{"compound": "CsBe2ScF8", "space_group": "R-3", "method": "DFT (r2SCAN)", "valence-band hole effective mass within the ab plane [m_0]": 24}
{"compound": "Rb2TlMo3F12", "space_group": "C2/m", "method": "r2SCAN+U", "hole effective mass along the b axis [m_0]": 1.5, "c-axis hole mass m_h,c [m_0]": 48}
{"compound": "NH4Be(NH3)F3·NH3", "space_group": "P212121", "method": "r2SCAN+rVV10", "a-axis hole effective mass [m_0]": 7.0}
{"compound": "K4Nd3TbSe8", "space_group": "R-3m", "method": "r2SCAN+rVV10", "valence-band hole effective mass within the ab plane [m_0]": 0.53, "c-axis hole mass m_h,c [m_0]": 2.7}